Calculated properties

At the r2SCAN+D3 level, amorphous S0.51Ge0.34Ga0.15 (remark: a learned potential made the glass) shows a form. energy of -0.340 eV atom⁻¹. At the r2SCAN+D3 level, amorphous As27Ge7S66 (remark: a learned potential made the glass) shows a form. energy of -0.102 eV atom⁻¹. According to DFT-r2SCAN, amorphous silicon magnesium oxynitride (Si0.72Mg0.28O1.338N0.255) (remark: a learned potential made the glass) has a form. energy of -2.563 eV atom⁻¹. According to DFT-r2SCAN, amorphous Ta0.44Si0.36La0.2O2.12 (remark: a learned potential made the glass) has a form. energy of -3.097 eV atom⁻¹. According to DFT-r2SCAN, amorphous Al54Y36Si10 oxide (remark: a learned potential made the glass) has a form. energy of -3.353 eV atom⁻¹. At the r2SCAN+D3 level, amorphous Te0.85Ga0.15 (remark: a learned potential made the glass) shows a form. energy of -0.0405 eV atom⁻¹. According to r2SCAN+D3, amorphous S0.72Sb0.14Si0.14 (remark: a learned potential made the glass) has a form. energy of -0.324 eV atom⁻¹. At the DFT-r2SCAN level, amorphous Mg0.65Al0.35O1.18 (remark: a learned potential made the glass) shows a form. energy of -2.904 eV atom⁻¹. At the r2SCAN+D3 level, amorphous S0.56Ge0.29Ga0.15 (remark: a learned potential made the glass) shows a form. energy of -0.396 eV atom⁻¹. According to DFT-r2SCAN, amorphous Si44.5Al40.5Y15 oxide (remark: a learned potential made the glass) has a form. energy of -3.12 eV atom⁻¹. At the DFT-r2SCAN level, amorphous Al0.5Si0.32La0.18O1.66 (remark: a learned potential made the glass) shows a form. energy of -3.181 eV atom⁻¹. According to r2SCAN+D3, amorphous S0.535As0.24Ge0.115Sb0.11 (remark: a learned potential made the glass) has a form. energy of -0.137 eV atom⁻¹.